compound; symmetry; system; theory; remark; result; measured
Pt2ZnAg; P4/mmm, no. 123; biaxially strained by -2% in the (001) plane; PBE; doubtful; "DOS near EF (about ±0.2 eV) 0.526 states/eV per atom; average vF 5.174 10⁵ m/s; E_strained − E_unstrained 7.874 meV per atom"; -
Au; Fm-3m; -; TPSS; -; "DOS near EF (about ±0.2 eV) 0.281 states/eV per atom; average vF 13.53 10⁵ m/s; free-carrier plasma energy averaged over all directions 8.949 eV; orientation-averaged ρλ product 8.450 10⁻¹⁶ Ω m²"; plasma energy = 8.7 eV
Ni2ZnGe; Fm-3m, no. 225; -; PBEsol; -; "DOS near EF (about ±0.2 eV) 0.475 states/eV per atom; average vF 6.385 10⁵ m/s; arithmetic mean of the Voigt and Reuss shear moduli 40.57 GPa; Young's modulus (Voigt–Reuss–Hill average) 113.0 GPa; C11 192.1 GPa; C12 166.6 GPa"; -
TiTaVSi6; P2, no. 3; biaxially strained by -1% in the (001) plane; AM05; -; "DOS near EF (about ±0.2 eV) 0.281 states/eV per atom; E_strained − E_unstrained 4.160 meV per atom; average in-plane stress (tensile positive) -4.939 GPa"; -
NbO2; I4_1/amd, no. 141; under uniaxial strain of -0.5% in the [110] direction; PBEsol; -; "DOS near EF (about ±0.2 eV) 0.244 states/eV per atom; E_strained − E_unstrained 0.243 meV per atom; axial stress under uniaxial loading (tensile positive) -1.190 GPa"; -
Al2RuFeO6; C2/m, no. 12; -; PBE; -; "DOS near EF (about ±0.2 eV) 0.583 states/eV per atom; spin polarization around the Fermi energy -18.73 %; maximum local spin moment 2.912 Bohr magnetons"; -
PdTa2S3Se3; -; 2D slab, +1.2% in-plane uniaxial strain perpendicular to the shortest lattice vector; PBEsol; -; DOS near EF (about ±0.2 eV) 0.138 states/eV per atom; -
Al2B3N4P; R3m, no. 160; -; LDA; -; DOS near EF (about ±0.2 eV) 0.063 states/eV per atom; -